Within r2SCAN+U, triclinic Co1 Ni1 O12 V4 (space group P1) (remark: without LO-TO splitting) is found to have a top optical phonon of 969 cm⁻¹.

Within r2SCAN, rhombohedral lithium hexafluoroarsenate (space group R-3) is found to have a highest polar longitudinal frequency of 753 cm-1.

Within r2SCAN, rhombohedral Gd3 O6 Y1 (space group R-3) is found to have a rms displacement at 298 K (Gd, c) of 0.068 Å, a rms displacement at 298 K (Gd, perpendicular to c) of 0.063 Å, a rms displacement at 298 K (Y, c) of 0.069 Å, a rms displacement at 298 K (Y, perpendicular to c) of 0.065 Å, a rms displacement at 298 K (O, c) of 0.085 Å and a rms displacement at 298 K (O, perpendicular to c) of 0.078 Å.

Within PBEsol + spin-orbit coupling, cubic Hf1 Sb1 (space group P2_13) is found to have a plasma energy of 3.9 eV, a root mean square Fermi speed of 0.55 ×10⁶ m/s, a states of both spins at Fermi level of 0.41 per eV per atom, an electron phonon coupling lambda of 0.26, a transport electron phonon coupling of 0.27 and a phonon energy below which half of the transport coupling lies of 14 meV.

Within r2SCAN+rVV10, tetragonal Ga1 In1 Mg1 Te4 (space group I-4) (absolute temperature 300 K) is found to have a frequency below which heat is carried in 100 nm grains (50%) of 35 cm-1 and a frequency below which heat is carried in 100 nm grains (90%) of 68 cm-1.

CoSnS (space group P21/c) (at 300 K) was studied in r2SCAN, where its lattice thermal conductivity within one 100 nm grain (a) equals 5.2 W/(m K), its lattice thermal conductivity within one 100 nm grain (b) equals 5.5 W/(m K) and its lattice thermal conductivity within one 100 nm grain (c) equals 5.5 W/(m K).

Within r2SCAN, monoclinic B3 K1 O7 Se1 (space group P2_1/c) (remark: without LO-TO splitting) is found to have a top optical phonon of 1536 cm⁻¹.

Within r2SCAN, grossite calcium dialuminate (absolute temperature 300 K) is found to have a frequency below which heat is carried in 100 nm grains (50%) of 111 cm-1 and a frequency below which heat is carried in 100 nm grains (90%) of 409 cm-1.

Within r2SCAN, tetragonal Al4 Co1 Sc2 Si2 (space group I4/mmm) is found to have a resistivity at 300 K of 20.0 μΩ cm.

Within r2SCAN+U, double perovskite La2FeCrO6 (space group P2_1/c) (absolute temperature 600 K) is found to have a median free path (heat carriers) of 28 nm, a median speed (heat carriers) of 3.2 km/s and a median lifetime (heat carriers) of 6.5 ps.

Holes in MgCuP (space group Pnma) was studied in r2SCAN + spin-orbit coupling (remark: The undoped crystal's own electrons and holes change the coefficient by 10 μV/K or more up to 10¹⁸ per cm³ at 300 K, up to 10¹⁹ at 600 K and up to 10²⁰ at 900 K, and the second set's often at heavier doping and lower temperature too. Those values, of which some even have their sign reversed, hang on the gap, and on giving electrons and holes the same relaxation time. r2SCAN usually makes a gap too narrow. HSE06 gives these bands a gap of 0.50 eV), where its Seebeck coefficient at 600 K (doping 1e+18 per cm³) equals 22 μV/K, its Seebeck coefficient at 600 K (doping 1e+19 per cm³) equals 192 μV/K, its Seebeck coefficient at 600 K (doping 1e+20 per cm³) equals 178 μV/K and its Seebeck coefficient at 600 K (doping 1e+21 per cm³) equals 59 μV/K.

Within r2SCAN, hexagonal lutetium scandate (space group P6_3cm) is found to have a powder d of 0.54 pm/V, a largest d with pump and harmonic polarised alike of 1.10 pm/V and a Miller ratio of 0.019 pm/V.